Computed values

a-InGaZnO4 (cooling rate 3 K/ps), H atom (neighbours Zn at 1.81 Å (which has 4 O), Zn at 2.13 Å (4 O); nearest O at 2.35 and 2.39 Å) with the most spin in its sphere at interstitial H (charge 0; as H on metal; nearest metals Zn at 1.8 Å, Zn at 2.1 Å, In at 2.6 Å, Zn at 2.8 Å and In at 3.1 Å)
functional: LAK on r²SCAN geometries
remark: a learned potential made the glass; the structure isn't a minimum in HSE06; this form is never the stable one in HSE06
isotropic hyperfine coupling a_iso(¹H): 1056 MHz
¹H hyperfine interaction along the principal axis of weakest coupling: 1053 MHz
A_mid(¹H) (hyperfine principal value of intermediate magnitude): 1055 MHz
principal ¹H hyperfine coupling constant of greatest magnitude: 1060 MHz